Simulation summary

When Zn₂SeS (I4̄2d, No. 122) is calculated with DFT-r2SCAN, the shallow-donor binding energy in the hydrogenic effective-mass approximation is 28.4 meV, the donor Bohr radius is 28.0 angstrom and the effective static dielectric constant seen by a point charge is 9.0.
We ran DFT-r2SCAN on the (101) surface of CdZn7In8Al8O32 (Fmm2) and found that its specific surface energy is 1.2 J m-2.
When the C15 TaV₂(331) surface is calculated with DFT-r2SCAN, the specific surface energy is 3.0 J m-2.
When Cs₄K₂Au (I4/mmm, No. 139) is calculated with DFT-r2SCAN, the ΔHf is -0.1 eV atom⁻¹.